Calculated properties

Q: What does at 0 K, r2SCAN give for LaCuSe2 (P3m1)?
A: The maximum rij^S is 5.99 pm/V, the clamped Pockels figure of merit n³r maximised over direction is 147.2 pm/V and the maximum clamped n³r/ε (ε along the applied field) is 9.03 pm/V.

Task: estimate the r²SCAN result for K3Na2AlGe2S8 (P1).
Answer: shear modulus G 6 GPa and Young's modulus 16 GPa

Q: What does anisotropic Eliashberg theory in r2SCAN give for Ti4SiAs3 (P-6m2) (spin-orbit: if heavy)?
A: The anisotropic Eliashberg Tc (r2SCAN, with any spin-orbit correction) is 0.0 K.

Q: What does r2SCAN, for one domain at 0 K give for SrZn2O3 (Imm2)?
A: The absolute value of the piezoelectric charge constant d33 along the c axis is 38.3 pC/N.

Q: What does r²SCAN give for Sc3AsSe (R3m)?
A: The crystallographic density Dx is 4.33 g/cm3, the energy relative to the most stable decomposition products is 94 meV atom⁻¹, the cohesive energy per atom is 4.81 eV per atom and the N(EF) is 0.43 per eV per atom.

Q: What does AMSET without the carriers' screening of phonons (r2SCAN's bands fitted to HSE06's, with spin-orbit coupling) give for Cs2Pd3SnSe6 (R-3m) (temperature: 300, bands: hse06, carriers: holes, doping: 19)?
A: The AMSET thermopower at 300 K for 10¹⁹ cm⁻³ hole doping is 365 uV/K, the (S²σ)_max for hole doping (AMSET, T = 300 K) is 5.2 μW/(cm K²), the maximum p-type power factor along the best axis at 300 K from AMSET is 6.9 μW/(cm K²), the p-type power factor anisotropy at 300 K (AMSET, best-axis peak over worst-axis value at the same doping) is 4.0 and the maximum p-type thermoelectric figure of merit at 300 K (assumed κL) is 0.14.

Q: What does r²SCAN give for Cs7Pb7O9(BO3) (R3)?
A: The shear modulus G is 8 GPa and the Young's modulus is 22 GPa.

Task: estimate the r2SCAN+rVV10 result for MoSiP2S (P3m1).
Answer: compression modulus 57 GPa

Task: estimate the r²SCAN result for Cs3KRe2N6 (C2/m).
Answer: BTE-calculated LTC along the a axis at 300 K using r2SCAN 0.64 W/m-K, lattice contribution to the thermal conductivity along b at 300 K (Boltzmann transport, r2SCAN meta-GGA) 1.95 W/m-K, c-axis lattice thermal conductivity at 300 K from the Boltzmann transport equation with r2SCAN 0.74 W/m-K, phonon MFP at 50% of cumulative κL at 300 K from the Boltzmann transport equation with r2SCAN 10.7 nm, isotope-pure κph at T = 300 K, averaged over directions (BTE, r2SCAN) 1.11 W/m-K and four-phonon scattering fraction for heat-carrying modes at 300 K from the Boltzmann transport equation with r2SCAN 15.2 %

Task: estimate the PBEsol, for the best-conducting or the mean polarisation result for MgCuSn (F-43m) (wavelength: 800, thickness: 10).
Answer: Epl of the lowest plasmon mode (best-conducting or average polarization) 1.83 eV

Task: estimate the r²SCAN result for a (01-12)-oriented Y2ThGe4Si8O4 surface (R-3m).
Answer: surface energy γ 1.3 J/m^2

Task: estimate the r²SCAN result for Sr2VMoO6 (P4/mmm).
Answer: volume 12 Å³/atom

Q: What does r²SCAN give for La6O8(O2) (P-31m)?
A: The volume is 16 Å³/atom.

Task: estimate the r²SCAN result for Cu3AuH (Pm-3m).
Answer: crystallographic density Dx 11.80 g/cm3, energy relative to the most stable decomposition products 81 meV atom⁻¹ and N(EF) 0.23 per eV per atom

Task: estimate the r2SCAN+rVV10 result for a (1 0 1)-oriented Ba6SrBi3F8 surface (P4mm) (remark: perhaps lowered by a distortion).
Answer: surface energy γ 0.6 J/m^2

Q: What does Boltzmann equation in PET-MAD, on a structure that the potential relaxed and DFT didn't give for zinc-blende MgSe (F-43m) (temperature: 300, grain: 20)?
A: The average lattice thermal conductivity at 300 K for a grain size of 20 nm (BTE, machine-learning potential) is 5.47 W/m-K.

Q: What does r²SCAN give for the (100) surface of LaNiBi (F-43m) (no spin) (remark: may be polar)?
A: The surface energy γ is 0.9 J/m^2.

Task: estimate the Slack's formula on r2SCAN+rVV10's elastic constants result for SrThAsP (F-43m).
Answer: phonon thermal conductivity at T = 300 K (Slack model) 6.5 W/m-K

Task: estimate the r²SCAN result for HfGeTe (P4/nmm).
Answer: shear modulus G 33 GPa and Young's modulus 78 GPa

Q: What does r²SCAN give for LaGaGeO5 (C2/c)?
A: The volume is 12 Å³/atom.

Q: What does the Bethe-Salpeter equation (on r2SCAN's bands, from G0W0's gap) give for SiO(SeO3) (P2_1)?
A: The computed E_opt (lowest bright exciton, QP gap from G0W0) is 5.25 eV.

Task: estimate the r²SCAN result for TiNb2W2C5 (R-3m).
Answer: shear modulus G 207 GPa and Young's modulus 515 GPa

Task: estimate the HSEsol result for BaAl4C2N2 (P4_2/m).
Answer: total magnetic moment per atom 0.0 μB per atom

Task: estimate the r²SCAN result for TiGa3 (Pm-3m).
Answer: compression modulus 105 GPa

Q: What does r²SCAN give for WSi (P-6m2)?
A: The ΔHf is 0.0 eV per atom.

Q: What does r²SCAN give for FeCo6Ga5 (Cmmm)?
A: The compression modulus is 181 GPa.

Task: estimate the r²SCAN result for CaMg2P2 (P6_3/mmc).
Answer: ΔHf -1.1 eV per atom

Task: estimate the r2SCAN+rVV10 result for La8GeSb5 (I-4).
Answer: volume 32 Å³/atom

Task: estimate the r²SCAN result for TiVTc2 (Fm-3m).
Answer: resistivity ρ at 300 K 9 μΩ cm

Task: estimate the r²SCAN result for a (3 3 1)-oriented Co2BeSi surface (Fm-3m).
Answer: surface energy γ 2.7 J/m^2

Task: estimate the r²SCAN result for Zr2Fe (I4/mcm).
Answer: crystallographic density Dx 6.94 g/cm3, energy relative to the most stable decomposition products 112 meV atom⁻¹, cohesive energy per atom 5.34 eV per atom and N(EF) 1.25 per eV per atom

Task: estimate the r²SCAN result for CuBe2BS4 (P-42m).
Answer: compression modulus 109 GPa